Calculated properties

1. Fe3NiAl4 (space group No. 51), neutral Fe-site vacancy, Fe-rich limit: r²SCAN ΔEf 0.81 eV
2. Sb(SeO3)F3 (space group P-3), (0001) surface: r2SCAN+rVV10 ionization potential (IP) 10.19 eV
3. SrPbAlTaO6 (space group F-43m), N on O's site: r2SCAN, against HSE06's band edges depth of the donor charge transition level from the CBM 3.39 eV, acceptor energy level EA measured from the top of the valence band 1.32 eV, depth of the deepest N level 1.32 eV
4. SrBAsO5 (space group P31): r²SCAN E_f -2.40 eV per atom
5. La2O3 (space group No. 12): HSE06 theoretical E_gap 4.35 eV [experiment: La2O3 (P-3m1): band gap = 5.4 eV]
6. Y4GaO6(AsO4) (space group Cc), neutral O vacancy: r²SCAN vacancy-induced change in total magnetic moment 0.00 μ_B
7. Zr3Co4Ge2Si2 (space group Immm): r²SCAN crystal density 7.39 g cm⁻³, energy relative to competing phases -11 meV per atom, cohesive energy of the solid 5.55 eV per atom, D(EF) 0.41 per eV per atom
8. HgRhSiO4(OH) (space group No. 62): PBEsol atomic volume 10.4 Å3/atom
9. K2YHfAu4 (space group No. 123): PBEsol net spin moment 0.00 μ_B/atom
10. Ba4Ti2O7(O2) (space group P4/nmm): a learned potential, on slabs that it relaxed and DFT didn't area-weighted surface energy of the Wulff shape (MLIP-relaxed slabs, no DFT relaxation) 0.70 J/m^2, percentage area of the dominant form in the equilibrium habit, from slabs optimised with a machine-learned interatomic potential and not DFT 54 %, flatness of the equilibrium crystal shape from slabs relaxed with a machine-learning potential rather than DFT 2.17, elongation of the Wulff polyhedron based on surface slabs relaxed by a machine-learned force field instead of DFT 1, Wulff shape sphericity (MLIP-relaxed slabs, no DFT relaxation) 0.79
11. Bi3Sb2Br2 (space group No. 166): r2SCAN+D4 (remark: the magnetic order is undecided) net spin moment 0.05 μ_B/atom
12. Sc5Hf2Ta3Os10 (space group I4/mmm): r²SCAN net spin moment 0.00 μ_B/atom
13. Pa3N4Te (space group No. 166): r²SCAN net spin moment 0.00 μ_B/atom
14. Hf4Ta4GeSi8As3SeS3 (space group No. 99), metal: Al, role: anode: r²SCAN average discharge voltage to a 0.05 V cutoff vs. Al metal 0.20 V, gravimetric Al capacity (0.05 V lower cut-off) 188 mAh/g, volume expansion on discharge to 0.05 V vs. Al metal 36 %
15. IrBi2 (space group No. 157), (0001) facet: r²SCAN surface energy per unit area 0.17 J/m^2
16. CaSnF6 (space group Fm-3m): r²SCAN crystal density 3.03 g cm⁻³, energy relative to competing phases -88 meV per atom, cohesive energy of the solid 4.65 eV per atom
17. CsC6 (space group No. 194): r²SCAN bulk elastic modulus 115 GPa
18. CoPd5Te4 (space group No. 5): PBEsol shear elastic modulus 33 GPa, elastic modulus (E) 89 GPa
19. Bi5Se8 (space group No. 166): r2SCAN+rVV10 (remark: the magnetic order is undecided) net spin moment 0.02 μ_B/atom
20. scheelite-type NdTaO4: HSE06 (remark: 4f levels left out) theoretical lowest direct bandgap 6.41 eV
21. HfZrS3 (space group C2/m): r²SCAN E_f -1.82 eV per atom
22. MgHg2Se3 (space group Imm2): the study of doping limits (r2SCAN+rVV10, against HSE06's band edges) n-type doping limit below the conduction band minimum -0.49 eV, VBM-referenced Fermi energy at the hole-doping limit 0.13 eV
23. BaBeSi2S6 (space group I4/mcm): r2SCAN+rVV10 E_f -1.25 eV per atom
24. ZrAl2Si (space group No. 139): r²SCAN crystal density 4.32 g cm⁻³, energy relative to competing phases 43 meV per atom, cohesive energy of the solid 4.86 eV per atom, D(EF) 0.41 per eV per atom